MoCoAl10 (R-3), (0001) plane strained biaxially by +0.8% / EAM (force field) (remark: doubtful: it relaxed to a cell whose proportions differ from the given one's by over 8%) / energy relative to the unstrained cell: 0.950 meV/atom / mean in-plane stress, positive in tension: 1.132 GPa
ordered Cd0.4Zn0.6S (R3m), (11-20) plane strained biaxially by -3% / Stillinger-Weber (force field) / energy relative to the unstrained cell: 19.60 meV/atom / mean in-plane stress, positive in tension: -5.016 GPa
hcp Ru, (10-10) plane strained biaxially by +3% / EAM (force field) / energy relative to the unstrained cell: 28.18 meV/atom / mean in-plane stress, positive in tension: 14.19 GPa
ordered Sn0.125Ge0.75Si0.125 (R3m), ε_biax = +2% in the (11-20) plane, all other strains zero / PET-OMAD-S (machine-learned potential) / energy relative to the unstrained cell: 8.387 meV/atom / mean in-plane stress, positive in tension: 2.712 GPa
Cd3SSe2 (R3), +3% biaxial strain in the (0001) plane / PET-OMAD-S (machine-learned potential) / energy relative to the unstrained cell: 12.57 meV/atom / mean in-plane stress, positive in tension: 2.437 GPa
Pb5Sn2S5Se2 (R3m), (10-10) plane strained biaxially by +1.5% / LDA / energy relative to the unstrained cell: 3.320 meV/atom / mean in-plane stress, positive in tension: 1.362 GPa
HfZrCSe (R3m), (0001) plane strained biaxially by -1.2% / PBEsol / energy relative to the unstrained cell: 4.661 meV/atom / mean in-plane stress, positive in tension: -3.873 GPa
In5Ga3Se5S3 (Pm), +1% biaxial strain in the (001) plane / SevenNet-0+D3(BJ) (machine-learned potential) / energy relative to the unstrained cell: 1.584 meV/atom / mean in-plane stress, positive in tension: 0.925 GPa
InGaS3 (C2/m), (100) plane strained biaxially by -2% / PBE / energy relative to the unstrained cell: 3.166 meV/atom / mean in-plane stress, positive in tension: -1.121 GPa
ZnAl2O4 spinel, +2.25% axial strain along [111] at fixed cross-section / rigid-ion Morse (force field) / energy relative to the unstrained cell: 5.733 meV/atom / uniaxial stress, positive in tension: 8.624 GPa
wurtzite ZnO (P6_3mc), -1.6% uniaxial strain parallel to [1-100] / MACE-MPA-0 (machine-learned potential) / energy relative to the unstrained cell: 1.141 meV/atom / uniaxial stress, positive in tension: -1.817 GPa
wurtzite GaN (P63mc), -1% uniaxial strain along [11-20] / GFN1-xTB (tight binding) / energy relative to the unstrained cell: 0.595 meV/atom / uniaxial stress, positive in tension: -1.476 GPa